Crystal; Functional; Result
Rh(211) with adsorbed CH₃CO; rev-vdW-DF2; "d_min(C–Rh), adsorbate C to surface Rh 1.94 Å; d_min(O–Rh), adsorbate O to surface Rh 2.11 Å; intra-adsorbate C–H bond length 1.10 Å; d_C–C of the adsorbed species 1.50 Å; intra-adsorbate C–O bond length 1.26 Å"
Al/Rh-terminated RhAl(110) with adsorbed CHCHCHCHC; rev-vdW-DF2; "d_min(C–Rh), adsorbate C to surface Rh 2.02 Å; d_min(C–Al), adsorbate C to surface Al 2.15 Å; d_min(H–Rh), adsorbate H to surface Rh 1.94 Å; longest C–C bond in the adsorbed species 1.42 Å; longest C–H bond in the adsorbed species 1.16 Å"